DFT results

With scalar-relativistic r²SCAN, we obtain for an isolated pair of neutral W and Hg atoms (lowest electronic state found, positive if the Hg end is positive) an electric dipole moment at an internuclear distance of 1 Å of -0.48 D, an electric dipole moment at an internuclear distance of 1.1 Å of -0.89 D, an electric dipole moment at an internuclear distance of 1.2 Å of -1.46 D, an electric dipole moment at an internuclear distance of 1.3 Å of -2.01 D, an electric dipole moment at an internuclear distance of 1.4 Å of -2.23 D and an electric dipole moment at an internuclear distance of 1.5 Å of -0.40 D.

With scalar-relativistic r²SCAN, we obtain for a two-atom system of uncharged O and Rh in free space (sign convention: + for a positive Rh end, state: lowest found) an electric dipole moment at an internuclear distance of 1 Å of -3.30 D, an electric dipole moment at an internuclear distance of 1.1 Å of -1.63 D, an electric dipole moment at an internuclear distance of 1.2 Å of -0.84 D, an electric dipole moment at an internuclear distance of 1.3 Å of 0.07 D, an electric dipole moment at an internuclear distance of 1.4 Å of 0.97 D and an electric dipole moment at an internuclear distance of 1.5 Å of 1.82 D.

Calculations on a two-atom system of uncharged Zn and As in free space (sign convention: + for a positive As end, state: lowest found) with scalar-relativistic r²SCAN yield an electric dipole moment at an internuclear distance of 0.6 Å of 0.13 D, an electric dipole moment at an internuclear distance of 0.7 Å of 0.38 D, an electric dipole moment at an internuclear distance of 0.8 Å of 0.35 D, an electric dipole moment at an internuclear distance of 0.9 Å of -0.08 D, an electric dipole moment at an internuclear distance of 1 Å of -0.40 D and an electric dipole moment at an internuclear distance of 1.1 Å of -0.15 D.

With scalar-relativistic r²SCAN, we obtain for a two-atom system of uncharged Sc and Lu in free space (sign convention: + for a positive Lu end, state: lowest found) an electric dipole moment at an internuclear distance of 0.3 Å of 0.60 D, an electric dipole moment at an internuclear distance of 0.35 Å of -0.17 D, an electric dipole moment at an internuclear distance of 0.4 Å of 0.08 D, an electric dipole moment at an internuclear distance of 0.45 Å of -0.04 D, an electric dipole moment at an internuclear distance of 0.5 Å of -0.23 D and an electric dipole moment at an internuclear distance of 0.6 Å of -0.17 D.

With PBE0-D3(BJ), we obtain for gaseous Al(CH3CH(CH3)O)(N(CH3)2)2 a magnitude of the electric dipole moment, μ of 0.89 D, an energy of the highest occupied molecular orbital (HOMO) of -5.93 eV, a calculated HOMO-LUMO gap of 5.61 eV, a ZPVE of 691.4 kJ mol⁻¹ and a S°(298 K) of 525 J/(mol K).

With PBE0-D3(BJ), we obtain for gaseous Te(CF3)Cl a molecular dipole of 1.72 D, a HOMO eigenvalue of -7.00 eV, a calculated HOMO–LUMO gap of 4.17 eV, an E_ZPE of 39.3 kJ mol⁻¹, a S°(298 K) of 361 J/(mol K) and a harmonic frequency of the strongest IR band of 1106 cm^-1.

With PBE0-D3(BJ), we obtain for gaseous ZnMe(OPh) a molecular dipole of 2.47 D, a HOMO eigenvalue of -6.05 eV, a calculated HOMO–LUMO gap of 5.40 eV, an E_ZPE of 341.6 kJ mol⁻¹, a S°(298 K) of 409 J/(mol K) and a harmonic frequency of the strongest IR band of 1331 cm^-1.

With PBE0-D3(BJ), we obtain for gaseous [ZnCl(NEt2)]2 a molecular dipole of 1.02 D, a HOMO eigenvalue of -6.97 eV, a calculated HOMO–LUMO gap of 6.36 eV, an E_ZPE of 739.9 kJ mol⁻¹, a S°(298 K) of 627 J/(mol K) and a harmonic frequency of the strongest IR band of 2996 cm^-1.

Calculations on gaseous SiEtCl2 (name: dichloro(ethyl)silicon) with ωB97M-V without VV10//ωB97X-D3(BJ) yield a μ_tot of 2.12 D.

With ωB97M-V without VV10//ωB97X-D3(BJ), we obtain for gaseous SnHF (name: fluorohydridotin) a μ_tot of 2.82 D.

Calculations on gaseous C2F (name: fluoroethynyl radical) with ωB97M-V without VV10//ωB97X-D3(BJ) yield a μ_tot of 2.50 D.

Calculations on gaseous Zr(CH3)2Cp2 with PBE0-D3(BJ) yield a magnitude of the electric dipole moment, μ of 1.80 D, an energy of the highest occupied molecular orbital (HOMO) of -6.81 eV, a calculated HOMO-LUMO gap of 5.77 eV, a ZPVE of 627.3 kJ mol⁻¹ and a S°(298 K) of 486 J/(mol K).

With ωB97X-D3(BJ), we obtain for gaseous HfHCpCl2 a μ_tot of 3.80 D.

Calculations on gaseous W(SiH3)Br4 with ωB97X-D3(BJ) yield a μ_tot of 1.31 D.

Calculations on gaseous BF3(SMe2) (name: (dimethyl sulfide)trifluoroboron) with ωB97M-V without VV10//ωB97X-D3(BJ) yield a μ_tot of 5.22 D.

With PBE0-D3(BJ), we obtain for gaseous Pt(dmp)2 (dmp: 3-dimethylaminopropyl) a molecular dipole of 4.74 D, a HOMO eigenvalue of -5.20 eV, a calculated HOMO–LUMO gap of 4.86 eV, an E_ZPE of 888.7 kJ mol⁻¹, a S°(298 K) of 510 J/(mol K) and a harmonic frequency of the strongest IR band of 2999 cm^-1.

Calculations on gaseous MoH2Br4 with ωB97X-D3(BJ) yield a μ_tot of 0.30 D.

Calculations on gaseous Mg(C6H13N)(C5H5)2 (C6H13N has SMILES NC1CCCCC1) (from the crystal with space group P21/c, 8 formula units per primitive cell) with rev-vdW-DF2 yield a total dipole moment μ_tot of 4.87 D, an average Mg-C bond distance of 2.675 Å and an average Mg-N bond distance of 2.132 Å.

Calculations on gaseous Mo(N(SiH3)2)(OH)F4 with ωB97X-D3(BJ) yield a μ_tot of 4.03 D.

Calculations on a two-atom system of uncharged He and Zr in free space (sign convention: + for a positive Zr end, state: lowest found) with scalar-relativistic r²SCAN yield an electric dipole moment at an internuclear distance of 1.3 Å of 0.65 D, an electric dipole moment at an internuclear distance of 1.4 Å of 0.36 D, an electric dipole moment at an internuclear distance of 1.5 Å of 0.10 D, an electric dipole moment at an internuclear distance of 1.6 Å of -0.14 D, an electric dipole moment at an internuclear distance of 1.8 Å of -0.50 D and an electric dipole moment at an internuclear distance of 2 Å of -0.68 D.

With PBE0-D3(BJ), we obtain for gaseous CuCp(SMe2) a molecular dipole of 4.89 D, a HOMO eigenvalue of -5.31 eV, a calculated HOMO–LUMO gap of 4.88 eV, an E_ZPE of 421.2 kJ mol⁻¹, a S°(298 K) of 445 J/(mol K) and a harmonic frequency of the strongest IR band of 783 cm^-1.

With PBE0-D3(BJ), we obtain for gaseous TaCl3 (remark: a ground state's spin is unsure) a molecular dipole of 0.36 D, a HOMO eigenvalue of -5.91 eV, a calculated HOMO–LUMO gap of 3.30 eV, an E_ZPE of 8.3 kJ mol⁻¹, a S°(298 K) of 343 J/(mol K) and a harmonic frequency of the strongest IR band of 380 cm^-1.

Calculations on gaseous [InCl2Br]2 with PBE0-D3(BJ) yield a molecular dipole of 0.00 D, a HOMO eigenvalue of -8.96 eV, a calculated HOMO–LUMO gap of 5.94 eV, an E_ZPE of 17.8 kJ mol⁻¹, a S°(298 K) of 528 J/(mol K) and a harmonic frequency of the strongest IR band of 263 cm^-1.

With ωB97M-V without VV10//ωB97X-D3(BJ), we obtain for gaseous Mo(O2CH)3 (name: tris(formato)molybdenum) a μ_tot of 0.00 D.

With ωB97M-V without VV10//ωB97X-D3(BJ), we obtain for gaseous Zr(SiMe3)Cl3 (name: trichloro(trimethylsilyl)zirconium) a μ_tot of 1.01 D.

Calculations on gaseous BMe3(CO) with PBE0-D3(BJ) yield a molecular dipole of 1.05 D, a HOMO eigenvalue of -8.32 eV, a calculated HOMO–LUMO gap of 7.04 eV, an E_ZPE of 324.1 kJ mol⁻¹, a S°(298 K) of 355 J/(mol K) and a harmonic frequency of the strongest IR band of 2218 cm^-1.

Calculations on gaseous SiEtCl (name: chloro(ethyl)silicon) with ωB97M-V without VV10//ωB97X-D3(BJ) yield a μ_tot of 1.87 D.

Calculations on a two-atom system of uncharged B and Mg in free space (sign convention: + for a positive Mg end, state: lowest found) with scalar-relativistic r²SCAN yield an electric dipole moment at an internuclear distance of 0.7 Å of 0.63 D, an electric dipole moment at an internuclear distance of 0.8 Å of 0.78 D, an electric dipole moment at an internuclear distance of 0.9 Å of 0.94 D, an electric dipole moment at an internuclear distance of 1 Å of 1.12 D, an electric dipole moment at an internuclear distance of 1.1 Å of 1.33 D and an electric dipole moment at an internuclear distance of 1.2 Å of 1.63 D.

With ωB97M-V without VV10//ωB97X-D3(BJ), we obtain for gaseous SnH2I2 (name: dihydridodiiodotin) a μ_tot of 1.60 D.

With ωB97M-V without VV10//ωB97X-D3(BJ), we obtain for gaseous SnH3F (name: fluorotrihydridotin) a μ_tot of 2.79 D.

With ωB97M-V without VV10//ωB97X-D3(BJ), we obtain for gaseous H2NCH2CH2NH2 (name: ethylenediamine) a μ_tot of 1.93 D and a mean static electronic polarisability of 6.99 Å^3.

Calculations on gaseous Ta(O)Et3 with PBE0-D3(BJ) yield a molecular dipole of 3.35 D, a HOMO eigenvalue of -7.45 eV, a calculated HOMO–LUMO gap of 6.35 eV, an E_ZPE of 508.9 kJ mol⁻¹, a S°(298 K) of 499 J/(mol K) and a harmonic frequency of the strongest IR band of 1014 cm^-1.